Simulation summary

According to r2SCAN, AuCu2Sn (P-6m2) (remark: doubtful: it includes the strain energy of another functional's geometry) has a formation energy of 0.10 eV per atom.
According to SevenNet-l3i5 (machine-learned potential), HfTiVN3 (P-3m1) (P-3m1 order with 0% unlike pairs) has a formation energy of -1.53 eV per atom.
According to PBE, Zn2Pb2S3Te (#156) has a formation energy of -0.45 eV per atom.
According to PBEsol, Rh4NbTi (#216) has a formation energy of -0.26 eV per atom.
According to PET-OMAD-S (machine-learned potential), YSc4N5 (I4/m) has a formation energy of -2.02 eV per atom.
According to PET-OMat-S+D3(BJ) (machine-learned potential), AlGaCu2Te4 (#82) has a formation energy of -0.23 eV per atom.
At the PBE level, TaSi5C6 (#156) shows a formation energy of -0.13 eV per atom.
At the r2SCAN level, NiHoSb (#216) shows a formation energy of -0.88 eV per atom.
According to PBE, Cs2Sn2Cl3I3 (Pmmm) has a formation energy of -1.24 eV per atom.
At the PBE+U level, SnMnLiO4 (#74) shows a formation energy of -2.14 eV per atom.
According to PBE, Nb2TaCN2 (#187) has a formation energy of -0.88 eV per atom.
According to PBE, Ti2Ni2GeSi3 (Pm) has a formation energy of -0.42 eV per atom.